{"compound": "O/Co(0001) at -3% strain", "method": "BEEF-vdW (VASP)", "O chemisorption energy at 1/4 ML [eV]": -2.46, "differential O chemisorption energy (1/4 → 1/2 ML) [eV]": -1.26, "E_ads(O) from 1/2 to 1 ML [eV]": -0.398, "ΔΦ at 1/4 ML [eV]": 0.80}
{"compound": "P substituting for Si in plane 5 (site 1, 4 Si neighbors) at the a-Ti0.50Si0.50/Si interface, sample 10", "method": "a tunnelling model on r²SCAN (VASP, relaxed)", "decimal logarithm of the specific contact resistivity in ohm cm²": -9.59}
{"compound": "reaction of F3Si-OH with two HF molecules", "method": "OrbMol (a learned potential, on PBE0 structures)", "E_act [eV]": 0.075, "ΔE_r [eV]": -0.296}
{"compound": "B in a void of the film (site 1, with 2 Ti and 4 Si as neighbours) at a contact of amorphous Ti0.50Si0.50 on Si, wide sample 8", "method": "HSE06 with spin–orbit coupling", "energy change on segregation from the bulk [eV]": -0.664, "electron barrier height shift [eV]": 0.0123}
{"compound": "a (10-13) grain boundary in Ru with S in hole 1 and S for its tight atom", "method": "PET-MAD (a learned potential)", "mean segregation energy ΔE_seg per point defect [eV]": -0.497, "interfacial energy of the grain boundary [J/m^2]": -0.0918, "excess volume ΔV/A [angstrom]": 1.20}
{"compound": "H hopping along As(for O)-Si⁴⁺-CH2(for O) in amorphous SiO2, model E (around 31: Si-O-Si 120° and 120°)", "method": "PET-MAD (a learned potential)", "formation energy (reference: atom in c-Si) [eV]": -1.97, "migration barrier height ΔE_m [eV]": 2.40}
{"compound": "carbon migrating along a path of two O-substituting CH2 units joined by Si⁴⁺ at the interface between (110) silicon and SiO2 (model D, around site 26, with Si–O–Si angles of 156° and 125°)", "method": "PET-MAD (a learned potential)", "ΔE of the hop [eV]": 3.59, "migration barrier height ΔE_m [eV]": 4.29}
{"compound": "silicon moving by the Si(0)-Si(2+)-O route at the boundary of SiO2 with (110)-oriented silicon (entry 25 of model D, Si-Si length 2.35 Å, Si-O-Si angle 134 deg)", "method": "HSE06 (VASP, on relaxed structures)", "ΔE of the hop [eV]": 0.953, "migration barrier height ΔE_m [eV]": 1.23}